{"formula": "tetragonal CrOF3", "sg": "P41, #76", "case": "neutral vacant F site (site 2 of 3), 40-atom supercell", "xc": "HLE16", "theoretical widest band gap in the vicinity of the Fermi level [eV]": 0.671, "theoretical HOMO-LUMO gap [eV]": 0.671}
{"formula": "Mg5Pd", "sg": "P31m", "case": "Ni substituting for Pd, 1 in 12", "xc": "hybrid DFT (HSE06)", "density of states N(E) averaged over approximately E_F ± 0.4 eV [states/eV per atom]": 0.333}
{"formula": "Cd4Hg2Se3Te3", "sg": "Pm", "case": "neutral Hg vacancy (site 2 of 2), 24-atom cell", "xc": "hybrid DFT (HSE06)", "theoretical widest band gap in the vicinity of the Fermi level [eV]": 0.853, "theoretical HOMO-LUMO gap [eV]": 0.000}
{"formula": "tetragonal VNbO5(100) slab", "sg": "P4/nmm, #129", "case": "16.9 Å slab", "xc": "hybrid DFT (HSE06)", "surface energy σ [J/m²]": 0.64}
{"formula": "orthorhombic In8N3As5", "sg": "Pmm2, #25", "case": "neutral In-on-As antisite defect (site 2 of 3), 32-atom supercell, elemental reference states", "xc": "hybrid DFT (HSE06)", "remark": "doubtful: it includes the strain energy of another functional's geometry", "E_form [eV]": 2.21}
{"formula": "MgCd3Te2Se2", "sg": "Cmm2", "xc": "MACE-MPA-0+D3(BJ) (machine-learned potential)", "polycrystalline shear wave velocity [km s⁻¹]": 1.542, "Debye temperature from elastic constants [K]": 164.3}
{"formula": "orthorhombic NiMoSi(100) slab", "sg": "Pnma, #62", "case": "8.9 Å slab", "xc": "hybrid DFT (HSE06)", "work function Φ [eV]": 4.81}
{"formula": "Hf2Pt2AlSb", "sg": "I-42d", "xc": "HLE16", "conduction-band effective mass [m_e]": 0.80}
{"formula": "PdTiZr2Te8", "case": "neutral Ti-on-Zr antisite defect (site 2 of 2) in a sheet, 36-atom supercell", "xc": "DFT-PBEsol", "work function Φ [eV]": 4.69}
{"formula": "hexagonal Sc3O", "sg": "P6322, #182", "xc": "DFT (r2SCAN)", "volume per atom [A^3/atom]": 17.9}
{"formula": "cubic AlCuPtMn", "sg": "F-43m, #216", "xc": "DFT (r2SCAN)", "elastic constant C12 [GPa]": 154.1, "elastic constant C44 [GPa]": 97.69, "largest on-site spin moment [Bohr magnetons]": 3.969, "polycrystalline Poisson's ratio ν (Hill average)": 0.382}
{"formula": "Ni2PdZr2", "case": "(100)-oriented slab, slab thickness of about 10 Å, indexed in the ordered cell, Ni atoms nearest the surface replaced with Cu", "xc": "DFT-PBEsol", "nearest-neighbor distance averaged over all atoms [Å]": 2.531, "thickness d from the bottommost to the topmost atom [Å]": 8.822, "distance from a substituent to the closest unsubstituted atom of the slab [Å]": 2.495}